anti-Ruddlesden-Popper Sr4Sb2O was studied in r2SCAN+rVV10, where its density equals 4.79 g/cm³, its energy above competing phases equals -78 meV/atom and its cohesive energy equals 4.16 eV/atom. ZrAl8C7 (R-3m) was studied in DFT (r2SCAN), where its density equals 3.48 g/cm³, its energy above competing phases equals 11 meV/atom, its cohesive energy equals 5.80 eV/atom and its states at Fermi level equals 0.06 per eV per atom. Cu5Hg4Si (Cmmm) was studied in DFT (r2SCAN), where its density equals 11.03 g/cm³, its energy above competing phases equals 121 meV/atom, its cohesive energy equals 2.52 eV/atom and its states at Fermi level equals 0.30 per eV per atom. Within DFT (r2SCAN), WAl2C3 (Cmc21) is found to have a density of 6.10 g/cm³, an energy above competing phases of 251 meV/atom and a cohesive energy of 6.27 eV/atom. Within DFT (r2SCAN), Be2SiC2 (P63cm) is found to have a density of 2.79 g/cm³, an energy above competing phases of 93 meV/atom and a cohesive energy of 5.70 eV/atom. Sr4Sc7HfZr4AsS23 (P1) was studied in r2SCAN+rVV10, where its density equals 3.37 g/cm³ and its cohesive energy equals 5.64 eV/atom. Within r2SCAN+rVV10, AgGa5Se8 (P1) is found to have a density of 5.29 g/cm³ and an energy above competing phases of -7 meV/atom. W2Re (I4/mmm) was studied in DFT (r2SCAN), where its density equals 19.67 g/cm³, its energy above competing phases equals 55 meV/atom and its states at Fermi level equals 0.62 per eV per atom. Within DFT (r2SCAN), CuTi3N2 (P63/mmc) is found to have a density of 5.69 g/cm³, an energy above competing phases of 100 meV/atom, a cohesive energy of 5.88 eV/atom and a states at Fermi level of 0.68 per eV per atom. Mn4AlBi2Sb2 (P42/m) was studied in DFT (r2SCAN), where its density equals 7.41 g/cm³, its energy above competing phases equals 114 meV/atom, its cohesive energy equals 2.98 eV/atom and its states at Fermi level equals 0.30 per eV per atom. Within DFT (r2SCAN), Zr2Co5GeB2 (P4/mbm) is found to have a density of 8.24 g/cm³, an energy above competing phases of 85 meV/atom, a cohesive energy of 5.57 eV/atom and a states at Fermi level of 0.36 per eV per atom. Within DFT (r2SCAN), Pd2GaSn3 (R-3m) is found to have a density of 8.28 g/cm³, an energy above competing phases of 43 meV/atom, a cohesive energy of 3.81 eV/atom and a states at Fermi level of 0.38 per eV per atom. LaN2 (C2/c) was studied in DFT (r2SCAN), where its density equals 6.31 g/cm³, its energy above competing phases equals -21 meV/atom, its cohesive energy equals 5.55 eV/atom and its states at Fermi level equals 0.50 per eV per atom. InGaTe2 (R3m) was studied in DFT (r2SCAN), where its density equals 5.29 g/cm³, its energy above competing phases equals 25 meV/atom and its cohesive energy equals 2.88 eV/atom. Within DFT (PBEsol), Pt5Ge4 (I4/m) is found to have a density of 13.38 g/cm³, an energy above competing phases of 165 meV/atom and a states at Fermi level of 0.41 per eV per atom. Within DFT (r2SCAN), Ir6In2B3Sb (P-62m) is found to have a density of 14.17 g/cm³, an energy above competing phases of 81 meV/atom, a cohesive energy of 5.92 eV/atom and a states at Fermi level of 0.43 per eV per atom. LiNbO2 (R3m) was studied in DFT (r2SCAN), where its density equals 5.69 g/cm³, its energy above competing phases equals 26 meV/atom and its cohesive energy equals 6.00 eV/atom. Hg11Te12 (Pmm2) was studied in r2SCAN+rVV10, where its density equals 7.82 g/cm³, its energy above competing phases equals 57 meV/atom, its cohesive energy equals 1.76 eV/atom and its states at Fermi level equals 0.25 per eV per atom. Within DFT (r2SCAN), Ag2In2SF6 (Fd-3m) is found to have a density of 5.52 g/cm³, an energy above competing phases of 56 meV/atom and a cohesive energy of 3.70 eV/atom. Hf3GaN (Cmcm) was studied in DFT (r2SCAN), where its density equals 12.63 g/cm³, its energy above competing phases equals -48 meV/atom, its cohesive energy equals 6.53 eV/atom and its states at Fermi level equals 0.47 per eV per atom. Within r2SCAN+U, Ba16BeV7F48 (P-1) is found to have a density of 4.72 g/cm³ and an energy above competing phases of 56 meV/atom. Ta4Co2C (Fd-3m) was studied in DFT (r2SCAN), where its density equals 14.43 g/cm³, its energy above competing phases equals 22 meV/atom, its cohesive energy equals 7.38 eV/atom and its states at Fermi level equals 0.58 per eV per atom. BeCN2 (Pmma) was studied in DFT (r2SCAN), where its density equals 2.15 g/cm³, its energy above competing phases equals 95 meV/atom and its cohesive energy equals 5.74 eV/atom. Rh3Sn (P63/mmc) was studied in DFT (r2SCAN), where its density equals 11.74 g/cm³, its cohesive energy equals 5.16 eV/atom and its states at Fermi level equals 0.785 per eV per atom. Within DFT (r2SCAN), Nb4Al4Si2C9 (P-3m1) is found to have a density of 5.07 g/cm³, an energy above competing phases of 61 meV/atom, a cohesive energy of 6.56 eV/atom and a states at Fermi level of 0.15 per eV per atom. Within r2SCAN+U, Mn2Si(P2O7)2 (C2/c) is found to have a density of 3.07 g/cm³ and an energy above competing phases of 0 meV/atom. spinel MgSc2Se4 (Fd-3m) was studied in r2SCAN+rVV10, where its density equals 4.14 g/cm³, its energy above competing phases equals 1 meV/atom and its cohesive energy equals 4.84 eV/atom. Within DFT (r2SCAN), HfV2 (P63/mmc) is found to have a density of 9.31 g/cm³, an energy above competing phases of 21 meV/atom, a cohesive energy of 5.21 eV/atom and a states at Fermi level of 1.43 per eV per atom. In the lab, HfV2 (Laves C15, Fd-3m) shows a density of 9.3 g/cm³. CsGaSe2-mC64 was studied in DFT (r2SCAN), where its density equals 4.62 g/cm³, its energy above competing phases equals -54 meV/atom and its cohesive energy equals 3.32 eV/atom. FeCo2 (Fmmm) was studied in DFT (r2SCAN), where its density equals 8.57 g/cm³, its energy above competing phases equals 65 meV/atom, its cohesive energy equals 4.79 eV/atom and its states at Fermi level equals 0.77 per eV per atom. Heusler Ru2TaGa (Fm-3m) was studied in DFT (r2SCAN), where its density equals 12.93 g/cm³, its cohesive energy equals 6.50 eV/atom and its states at Fermi level equals 0.016 per eV per atom. DySF (P4/nmm) was studied in DFT (r2SCAN), where its density equals 7.37 g/cm³ and its energy above competing phases equals -23 meV/atom. As measured, it has a density of 7.31 g/cm³ (tetragonal PbFCl type, X-ray density).